Calculated properties

| Compound | Space group | System | Method | Result |
|---|---|---|---|---|
| HfRuGe | Cc | - | r2SCAN | density of states within about 0.4 eV of the Fermi level 0.345 states/eV per atom |
| Hf2ZrIn3(0 1 0) slab | #65 | 13.1 Å thick film | MACE-MPA-0 (machine-learned potential) | surface energy 1.3 J/m² |